Al5P4As [#44], at 4 GPa by DFT (PBEsol) => volume 20.0 Å³/atom
orthorhombic Sb2Se3 [Pnma] by PBE0 (remark: doubtful: the k-mesh, or the interpolation on it, may be too coarse) => calculated band gap 1.86 eV; vs measured: band gap = 1.2 eV (orthorhombic, 0 K, approximate)